{"formula": "Q³ α-cristobalite SiO2(101) surface (4.9 SiOH nm⁻²)", "case": "loss peak (mostly the B-O stretch of O bonded to B and Si) in the infrared difference spectrum (after less before, reacting groups only, field normal to the surface, 20 cm-1 line width) of the step B-O-H* + Hf(NMe2)4 → B-O-Hf(NMe2)3* + HNMe2 (earlier: BCl3 binds at O-H and loses Cl as HCl, then H2O replaces the grafted group's Cl with OH, releasing HCl (twice)), 1.6 nm² cell", "xc": "r2SCAN+rVV10", "remark": "not checked against measurements; the product may have lower forms", "infrared (IR) absorption intensity lost per simulation cell, as for one line of the same height [km/mol]": 230}